Calculated properties

Q: What does PBE+U give for Mg2CoF6 in P-31c?
A: The a-axis lattice constant is 5.139 Å and the c-axis lattice parameter is 8.928 Å.

Q: What does GGA-PBE give for Li2Au3Cl6 in C2/m?
A: The a-axis lattice constant is 7.943 Å, the b-axis length is 6.921 Å, the density ρ is 4.969 g/cm³ and the cell angle beta (conventional cell) is 98.70 deg.

Task: estimate the GGA-PBEsol result for ordered Mg0.5Zn0.5O in P-4m2.
Answer: a-axis lattice constant 3.238 Å, c-axis lattice parameter 9.039 Å, density ρ 4.265 g/cm³ and nearest-neighbor distance averaged over all atoms 1.971 Å

Task: estimate the GGA-PBE result for Pd2GeSi in P4/mmm (at 8 GPa).
Answer: a-axis lattice constant 2.977 Å, c-axis lattice parameter 6.551 Å, density ρ 8.966 g/cm³, nearest-neighbor distance averaged over all atoms 2.610 Å and Pd-site bond length averaged over the 13 nearest neighbours 2.781 Å